crystal & space group & theory & remark & ΔH$_{f}$ [eV per atom] & experimental value \\
\hline
Mg3Lu3Ir2Au & P-62m & r2SCAN meta-GGA & - & -0.7 & - \\
Nb3Al2C & P4132 & r2SCAN+D3(BJ)-ATM+SOC & - & -0.6 & - \\
MgZnSiO$_{4}$ & Cm, no. 8 & GGA-PBEsol & - & -2.3 & - \\
strontium nitride (SrN$_{6}$) & Fddd, no. 70 & HSE06 hybrid DFT & doubtful & -0.1 & formation enthalpy 8.8 kJ/mol, or 0.013 eV/atom (298 K) \\
SrMgPd$_{2}$ intermetallic & R$\bar{3}$m, no. 166 & PET-MAD-S 1.6 (machine-learned potential) & - & -0.6 & - \\
Nb3VO10 & Pm & r2SCAN+D3(BJ) & - & -2.7 & - \\
Au$_{5}$Ag intermetallic & Cmmm, no. 65 & HSE06 hybrid DFT & doubtful: it includes the strain energy of another functional's geometry & 0.0 & - \\
gold indium antimonide (Au$_{6}$In$_{3}$Sb$_{2}$) & P2$_{1}$/c, no. 14 & TM & doubtful: it includes the strain energy of another functional's geometry & 0.0 & - \\